compound; system; method; remark; excess stress per face along the cell's 7.13 Å edge (positive if tensile) [N/m]; excess stress per face perpendicular to the cell's 7.13 Å edge (positive if tensile) [N/m]; magnitude of the shear excess stress per face along the cell's 7.13 Å edge [N/m]
a free-standing (101) film of 2 cation layers cut from tetragonal (P42/nmc) HfO2; indexed on a 3.6 × 3.6 × 5.2 Å cell, with 4 × (O replaced by 2 F) on each face per 45 Å² cell; r²SCAN+rVV10; "not checked against measurements; the film left that phase as it relaxed, and what it became depends on the search; the phase may yet survive in DFT"; 0.39; 1.65; 1.30